DFT results

Within r²SCAN, SrTaIr in P4/nmm, No. 129 is found to have a density of states within about 0.4 eV of the Fermi level of 0.724 states/eV per atom.
Within r²SCAN, a neutral Mg-on-Pt antisite defect (Mg(Pt)) (next to 8 Mg and 6 Pt) in Mg5IrPt4 in P4/mmm, No. 123 (simulation box of 40 atoms) is found to have a density of states within about 0.4 eV of the Fermi level of 0.335 states/eV per atom.
TiPdP in Pnma was studied in MS-B86bl, where its density of states within about 0.4 eV of the Fermi level equals 0.682 states/eV per atom.
A neutral Sn-on-Ge antisite (site 5 of 6) in Sn5Ge6C in Cm (36-atom cell) was studied in optB88-vdW, where its density of states within about 0.4 eV of the Fermi level equals 0.136 states/eV per atom.
Within r²SCAN, a neutral N interstitial in AgSb3 in R-3m (52-atom cell) is found to have a density of states within about 0.4 eV of the Fermi level of 0.448 states/eV per atom.
Within HSE03, a neutral Nb-on-Mo antisite in Nb4MoSi3 in C2/c (32-atom cell) is found to have a density of states within about 0.4 eV of the Fermi level of 0.479 states/eV per atom.
S substituting for N (site 5 of 6) in Hf3Zr2TaN6 in P3m1 (1 in 24) was studied in optB88-vdW, where its density of states within about 0.4 eV of the Fermi level equals 0.291 states/eV per atom.
Within HSE, a Cd-for-Cu substitution (Cd(Cu)) in Co2CuAl3 in P4/mmm, No. 123 (site fraction 1/4) is found to have a density of states within about 0.4 eV of the Fermi level of 0.281 states/eV per atom.
ScHfPd6 in P4/mmm was studied in r²SCAN, where its density of states within about 0.4 eV of the Fermi level equals 0.394 states/eV per atom.
Mn3Ir in Pm-3m, No. 221 was studied in GGA-PBEsol, where its density of states within about 0.4 eV of the Fermi level equals 1.393 states/eV per atom, its spin polarisation near the Fermi level equals 4.85 % and its largest spin moment on one atom equals 0.413 μB. As measured, Mn3Ir (Pm-3m) has an ordered moment of 2.6 μB (L12 (AuCu3 type), for Mn).
A N-for-O substitution (N(O)) (6-fold site) in Na2MgIrO4 in P2/m, No. 10 (12.5% N doping) was studied in r²SCAN, where its density of states within about 0.4 eV of the Fermi level equals 0.232 states/eV per atom, its spin polarisation near the Fermi level equals -22.27 %, its net spin moment of the cell equals 2.8 μB and its largest spin moment on one atom equals 0.705 μB.
Within HISS, the neutral Pd vacancy (V(Pd)) in La2PdZn in P2_1/m, No. 11 (simulation box of 32 atoms) is found to have a density of states within about 0.4 eV of the Fermi level of 0.768 states/eV per atom.
A neutral C vacancy (next to 2 Fe) in Y2FeC2 in C2/m (30-atom cell) was studied in GGA-PBEsol, where its density of states within about 0.4 eV of the Fermi level equals 0.668 states/eV per atom, its spin polarisation near the Fermi level equals 3.11 %, its net spin moment of the cell equals 4.768 μB and its largest spin moment on one atom equals 1.296 μB.
Within HSE, a Ga-for-Zn substitution (Ga(Zn)) in Pd2AgZn in P4/mmm, No. 123 (25% Ga doping) is found to have a density of states within about 0.4 eV of the Fermi level of 0.213 states/eV per atom.
A Fe-for-Mn substitution (Fe(Mn)) in LaMnSiN in P4/nmm, No. 129 (site fraction 1/8) was studied in HSE, where its density of states within about 0.4 eV of the Fermi level equals 0.341 states/eV per atom, its spin polarisation near the Fermi level equals -12.26 %, its net spin moment of the cell equals 24.51 μB and its largest spin moment on one atom equals 3.571 μB.
Within r2SCAN+SOC, a neutral Ir vacancy (site 1 of 3) in La2Ir4ZnGe3 in P-4m2 (30-atom cell) is found to have a density of states within about 0.4 eV of the Fermi level of 0.536 states/eV per atom.
In3BiTe2 in I4/mmm, No. 139 was studied in r²SCAN, where its density of states within about 0.4 eV of the Fermi level equals 0.336 states/eV per atom.
TaZn3 in P4/mmm, No. 123 was studied in r²SCAN, where its density of states within about 0.4 eV of the Fermi level equals 0.232 states/eV per atom.
Pb substituting for Pt (11-fold site) in Pt2Ge in P31m (1 in 18) was studied in r2SCAN+SOC, where its density of states within about 0.4 eV of the Fermi level equals 0.235 states/eV per atom.
Co substituting for Fe in FePt6Cu in P4/mmm (1 in 4) was studied in r²SCAN, where its density of states within about 0.4 eV of the Fermi level equals 0.785 states/eV per atom, its spin polarisation near the Fermi level equals -5.87 %, its net spin moment of the cell equals 16.98 μB and its largest spin moment on one atom equals 3.559 μB.
The neutral Ge vacancy (V(Ge)) in ZrCuGaGe in P4/nmm, No. 129 (simulation box of 32 atoms) was studied in DFT-LDA, where its density of states within about 0.4 eV of the Fermi level equals 0.546 states/eV per atom.
A P-for-S substitution (P(S)) in CoTeS2 in R-3m, No. 166 (25% P doping) was studied in r²SCAN, where its density of states within about 0.4 eV of the Fermi level equals 0.523 states/eV per atom.
Hf2CoCu3Al2 in P3m1, No. 156 was studied in r2SCAN+rVV10, where its density of states within about 0.4 eV of the Fermi level equals 0.468 states/eV per atom.
A Fe-for-Pt substitution (Fe(Pt)) (site 1 of 2) in CoPt3Ni4 in P4/mmm, No. 123 (8.33% Fe doping) was studied in DFT-LDA, where its density of states within about 0.4 eV of the Fermi level equals 1.396 states/eV per atom, its spin polarisation near the Fermi level equals -36.43 %, its net spin moment of the cell equals 21.36 μB and its largest spin moment on one atom equals 2.937 μB.
CrAu8Ag2 in P-1, No. 2 was studied in GGA-PBEsol (remark: not the ground state), where its density of states within about 0.4 eV of the Fermi level equals 0.381 states/eV per atom, its spin polarisation near the Fermi level equals 19.88 % and its largest spin moment on one atom equals 3.612 μB.
A Sb-for-Ge substitution (Sb(Ge)) in Zr3TiVGe3 in P-31m, No. 162 (site fraction 1/12) was studied in GGA-PBEsol, where its density of states within about 0.4 eV of the Fermi level equals 0.634 states/eV per atom.
A Li-for-Ni substitution (Li(Ni)) (site 2 of 2) in Fe5CoNi4 in P4/mmm, No. 123 (25% Li doping) was studied in HSE, where its density of states within about 0.4 eV of the Fermi level equals 0.461 states/eV per atom, its spin polarisation near the Fermi level equals -56.09 %, its net spin moment of the cell equals 19.29 μB and its largest spin moment on one atom equals 3.259 μB.
C15 NbCo2 in Fd-3m, No. 227 was studied in vdW-DF3-opt1, where its density of states within about 0.4 eV of the Fermi level equals 1.540 states/eV per atom.
A Zn-for-Al substitution (Zn(Al)) (next to 8 Al and 4 Rh) in Rh2Al5 in P6_3/mmc, No. 194 (site fraction 1/20) was studied in r2SCAN+D3(BJ)-ATM+SOC, where its density of states within about 0.4 eV of the Fermi level equals 0.231 states/eV per atom.
Within GGA-PBEsol, a Mo-for-W substitution (Mo(W)) (10-fold site) in WAl4 in Cm, No. 8 (site fraction 1/6) is found to have a density of states within about 0.4 eV of the Fermi level of 0.338 states/eV per atom.
A neutral Sn-on-Au antisite defect (Sn(Au)) in Pd2AuSn4 in R-3m, No. 166 (simulation box of 28 atoms) was studied in r2SCAN+rVV10, where its density of states within about 0.4 eV of the Fermi level equals 0.335 states/eV per atom.
PdCuZnAl in P4mm was studied in optB88-vdW, where its density of states within about 0.4 eV of the Fermi level equals 0.262 states/eV per atom.